r²SCAN run on Ir5GaAl4 [P4/mmm], neutral Ga-on-Ir antisite (site 1 of 3), 40-atom cell finished: DOS near EF (about ±0.4 eV) = 0.350 states/eV per atom
r2SCAN+D3(BJ)-ATM run on rhombohedral intermetallic Ca2RuZn3 [#166] finished: DOS near EF (about ±0.4 eV) = 0.469 states/eV per atom
HSE06 run on Rh2AgGa2 [P4/mbm], (100) surface, 3.5 Å film finished: WF = 4.07 eV
r²SCAN run on orthorhombic intermetallic Cs4Au3Ag [#25], point defect Pd_Ag, 1 in 4 finished: substitutional energy = 0.35 eV
optB86b-vdW run on rhombohedral Bi2SSe2 [#160], 2D sheet, 3 layers finished: theoretical minimum direct band gap = 0.302 eV
LDA run on trigonal intermetallic MgHf2Ni4Al [#164] finished: theoretical band gap = 0.00 eV
PBEsol run on hexagonal Hf5Ge3 (hafnium germanide) [#193], point defect La_Hf (8-fold site), 1 in 20 finished: DOS near EF (about ±0.4 eV) = 0.529 states/eV per atom
HSE06 run on tetragonal La2Rh3ZnP4 (lanthanum rhodium zinc phosphide) [#115], point defect In_Zn, 1 in 4 (remark: doubtful) finished: substitutional energy = 0.71 eV